Computed values

Within HSE06 hybrid DFT, KBa₄As₃O [I4/mcm, tetragonal] is found to have a calculated energy gap of 1.90 eV.
Ga₄SnO₇ [Pmn2₁, orthorhombic] was studied in GW (G0W0 from r2SCAN), where its calculated energy gap equals 4.89 eV.